At the HSE06 level, GeNb3C3Sn [Pmm2] (+1.5% biaxial strain in the (001) plane) shows an average DOS within approximately ±0.2 eV of the Fermi level of 0.382 states/eV per atom.
At the PBEsol level, NbCo4Al intermetallic [F-43m] shows an average DOS within approximately ±0.2 eV of the Fermi level of 1.232 states/eV per atom.
At the WC level, magnesium yttrium platinum germanide (MgYPtGe2) [I-4m2] shows an average DOS within approximately ±0.2 eV of the Fermi level of 0.200 states/eV per atom.
At the optB86b-vdW level, IrRhAgGa intermetallic [F-43m] (on the lattice of IrRhZnGa) shows an average DOS within approximately ±0.2 eV of the Fermi level of 0.937 states/eV per atom and an average band velocity magnitude at EF of 3.767 10⁵ m/s.